Calculated properties

binary-encounter-Bethe (BEB) theory on Hartree-Fock orbitals with an ωB97M-V threshold gives gaseous NbF5 (name: niobium pentafluoride) (remark: not checked against measurements; Hartree-Fock's electronic state may differ from DFT's) a total electron-impact ionization cross section at 20 eV of 0.524 Å², a total electron-impact ionization cross section at 30 eV of 2.88 Å², a total electron-impact ionization cross section at 50 eV of 5.65 Å², a total electron-impact ionization cross section at 70 eV of 7.02 Å², a total electron-impact ionization cross section at 100 eV of 7.81 Å² and a total electron-impact ionization cross section at 200 eV of 7.48 Å².